Cr3O14P4 (P-1) was studied in r2SCAN+U, where its maximum integrated spin magnetization within an atomic sphere equals 3.22 Bohr magnetons. Within r2SCAN, Ag5Au4Sn (P-1) is found to have a 4d orbital population per Ag atom (occupied states) of 9.9, an EF-referenced center of mass of the occupied Ag 4d partial DOS of -4.78 eV, a 5d orbital population per Au atom (occupied states) of 9.8, an EF-referenced center of mass of the occupied Au 5d partial DOS of -4.47 eV, a 5s orbital population per Sn atom (occupied states) of 1.7 and an EF-referenced center of mass of the occupied Sn 5s partial DOS of -7.51 eV. Mg2NiO6W (P2_1/c) was studied in r2SCAN+U, where its 3d orbital population per Ni atom (occupied states) equals 8.2, its mean energy of the filled nickel 3d states measured from the valence band edge equals -2.46 eV, its 5d orbital population per W atom (occupied states) equals 3.0, its mean energy of the filled tungsten 5d states measured from the valence band edge equals -4.78 eV, its 2p orbital population per O atom (occupied states) equals 5.1 and its mean energy of the filled oxygen 2p states measured from the valence band edge equals -2.84 eV. Ga5IrZr3 (P-62m) was studied in r2SCAN, where its 4d orbital population per Zr atom (occupied states) equals 3.0, its EF-referenced center of mass of the occupied Zr 4d partial DOS equals -2.60 eV, its 5d orbital population per Ir atom (occupied states) equals 8.0, its EF-referenced center of mass of the occupied Ir 5d partial DOS equals -3.60 eV, its 4s orbital population per Ga atom (occupied states) equals 1.0 and its EF-referenced center of mass of the occupied Ga 4s partial DOS equals -7.71 eV. Ba2In3Sn (Cm) was studied in r2SCAN, where its Ba-5d N(EF) per eV per Ba atom equals 0.43, its In-5s N(EF) per eV per In atom equals 0.042, its In-5p N(EF) per eV per In atom equals 0.28, its Sn-5s N(EF) per eV per Sn atom equals 0.045 and its Sn-5p N(EF) per eV per Sn atom equals 0.31. Ca2MgRh2 (P4/mbm) was studied in r2SCAN, where its volume-specific absorption cross-section σ_abs/V of a small sphere in H₂O (400–700 nm) equals 16 μm²/μm³ and its volume-specific absorption cross-section σ_abs/V of a small sphere in H₂O (700–1350 nm) equals 5.1 μm²/μm³. Au6HfTi (C2/m) was studied in r2SCAN, where its 5d orbital population per Hf atom (occupied states) equals 3.1, its EF-referenced center of mass of the occupied Hf 5d partial DOS equals -3.32 eV, its 3d orbital population per Ti atom (occupied states) equals 2.9, its EF-referenced center of mass of the occupied Ti 3d partial DOS equals -1.91 eV, its 5d orbital population per Au atom (occupied states) equals 9.6 and its EF-referenced center of mass of the occupied Au 5d partial DOS equals -5.02 eV. Within r2SCAN shifted to the HSE06 gap, Ba2CuO7Si2 (C2/c) is found to have a refractive index at 589 nm for light polarized along b of 1.68, a refractive index at 589 nm at 21° to the c axis of 1.71 and a refractive index n at 40° from [100] (λ = 589 nm) of 1.72. AuTe2Y (Cc) was studied in r2SCAN+rVV10, where its ΔE_hull equals 91 meV per atom, its E_coh equals 4.27 eV/atom, its crystal density equals 7.45 g cm⁻³ and its formation energy E_f calculated with spin–orbit coupling (SOC) equals -0.971 eV/atom. Within r2SCAN+rVV10, K2CeSc2Se6 (C2/m) is found to have a potassium electric field gradient (Vzz) of -1.64 ×10²¹ V/m², an EFG asymmetry (K) of 0.07, a modulus of the potassium nuclear quadrupole coupling e²Qq/h of 2.40 MHz, a maximum potassium nuclear quadrupole resonance (NQR) frequency of 1.20 MHz, a cerium electric field gradient (Vzz) of 5.26 ×10²¹ V/m² and an EFG asymmetry (Ce) of 0.02. K3NiO6Pd2 (C2/m) was studied in r2SCAN+U, where its Ni magnetic moment equals 1.69 Bohr magnetons and its Pd magnetic moment equals 0.29 Bohr magnetons. B2O16PtS4 (P-1) was studied in r2SCAN+rVV10, where its energy separation between the two highest valence bands equals 0.22 eV.